DFT results

| formula | symmetry | case | theory | remark | result | experimental value |
|---|---|---|---|---|---|---|
| Fe2Co5 | - | (100) film, about 8 Å thick ({310} on the underlying cubic axes), with Ti for the outermost Fe | RPBE | doubtful | N(E) within ~0.2 eV of EF 1.198 states/eV per atom; DOS spin polarization near EF -65.92 %; highest spin magnetic moment among all atomic sites 2.459 μB | - |
| HfGe2 | Cmcm | (001) surface, 9.3 Å film | DFT-r2SCAN | - | N(E) within ~0.2 eV of EF 0.339 states/eV per atom | - |
| TaSi2 | I4/mmm | (001) surface, 16.3 Å film | DFT-PBEsol | - | N(E) within ~0.2 eV of EF 0.300 states/eV per atom | - |
| SnFe3 | P63/mmc | - | DFT-PBE | - | N(E) within ~0.2 eV of EF 0.605 states/eV per atom; DOS spin polarization near EF -4.46 %; highest spin magnetic moment among all atomic sites 2.294 μB | ordered moment 2.27 μB (D0_19, for Fe, 77 K) |
| awaruite (FeNi3) | - | (111) surface, film 4.0 angstroms in thickness | DFT-PBEsol | doubtful | N(E) within ~0.2 eV of EF 1.184 states/eV per atom | - |
| AuMg3 | - | (0001) slab, ~13 Å thick, outermost Mg replaced by Hg | DFT-PBE | - | N(E) within ~0.2 eV of EF 0.429 states/eV per atom | - |
| Nb2Ta2CN3(010) surface | C2/m | film 7.5 angstroms in thickness | DFT-PBE | - | N(E) within ~0.2 eV of EF 0.621 states/eV per atom | - |
| hcp yttrium | P63/mmc | - | DFT-r2SCAN | - | N(E) within ~0.2 eV of EF 1.808 states/eV per atom; mean magnitude of the group velocity on the Fermi surface 2.833 10⁵ m/s | - |
| titanium monosilicide(100) surface | Cmmm | film 7.2 angstroms in thickness | DFT-PBE | - | N(E) within ~0.2 eV of EF 0.711 states/eV per atom | - |
| titanium monosulfide(11-20) surface | P-6m2 | film 8.2 angstroms in thickness | DFT-PBE | - | N(E) within ~0.2 eV of EF 0.904 states/eV per atom | - |
| WSi2 | - | (110) film, about 11 Å thick, with Ta for the outermost W | SCAN | - | N(E) within ~0.2 eV of EF 0.462 states/eV per atom | - |
| Ta2C | - | (10-10) film, about 8 Å thick, with Nb for the outermost Ta | DFT-PBE | - | N(E) within ~0.2 eV of EF 0.776 states/eV per atom | - |